First-principles data

crystal, case, functional, remark, "change in vacuum level on surface modification, aligned to the potential in the slab interior [eV]"
Si(100)-(2×1) passivated with one H per dimer atom (two per dimer) at an adsorbed HCl coverage of 5.1 per nm², 1.18 nm² cell, rev-vdW-DF2//r²SCAN+rVV10, "a rebuilt layer, which a real surface needn't reach; r2SCAN+rVV10 missed its lab check on level shifts", 0.55
rearranged OH-terminated amorphous Al2O3 with 0.9 OH/nm² replaced by Cl, 1.11 nm² cell, HSE06//r²SCAN+rVV10, one patch of a glass that a learned potential made, 0.31
reorganized amorphous InGaZnO4 surface with OH termination after HCl adsorption to a coverage of 6.9 nm⁻², 1.16 nm² cell, HSE06//r²SCAN+rVV10, "a rebuilt layer, which a real surface needn't reach; one patch of a glass that a learned potential made", 2.05
"initially bare amorphous HfO2, after adsorbing 15.1 HF per nm²", 1.20 nm² cell, RPBE//r²SCAN+rVV10, "a rebuilt layer, which a real surface needn't reach; one patch of a glass that a learned potential made", 0.40
"O-adsorbed Ge(100) (θ = 1.6 O/nm², clean starting surface: p(2×2), buckled dimers)", 1.28 nm² cell, HSE06//r²SCAN+rVV10, "a rebuilt layer, which a real surface needn't reach; r2SCAN+rVV10 missed its lab check on level shifts", 0.24
"hydroxylated wurtzite ZnO(0001), with 5.6 bridging OH per nm², after adsorbing 0.9 HF per nm²", 1.08 nm² cell, HSE06//r²SCAN+rVV10, "a rebuilt layer, which a real surface needn't reach; the polar slab has an unscreened field", 1.05
"fluorinated rutile SnO2(110), with 4.7 terminal F and 4.7 bridging F per nm², after adsorbing 1.6 HF per nm²", 1.29 nm² cell, rev-vdW-DF2//r²SCAN+rVV10, sensitive to the slab's thickness, 0.00
"initially bare β-Si3N4(10-10), after adsorbing 4.5 HF per nm²", 1.32 nm² cell, r²SCAN+rVV10, "a rebuilt layer, which a real surface needn't reach", -0.36
"InP(110) surface carrying 5.4 adsorbed chlorine atoms per nm², with no adsorbates beforehand", 1.47 nm² cell, RPBE//r²SCAN+rVV10, "a rebuilt layer, which a real surface needn't reach; r2SCAN+rVV10 missed its lab check on level shifts", 1.50
"hydroxylated monoclinic ZrO2(-111), with 4.5 bridging OH per nm², after replacing 1.5 OH per nm² by Cl", 1.33 nm² cell, r²SCAN+rVV10, -, 0.57
"hydroxylated bixbyite In2O3(111) with a bridging OH coverage of 3.4 per nm², in which 3.4 OH per nm² have been replaced by Br", 1.78 nm² cell, r²SCAN+rVV10, -, 1.60
reorganized amorphous SiO2 surface with OH termination after HF adsorption to a coverage of 2.8 nm⁻², 1.45 nm² cell, rev-vdW-DF2//r²SCAN+rVV10, "a rebuilt layer, which a real surface needn't reach; one patch of a glass that a learned potential made", 0.69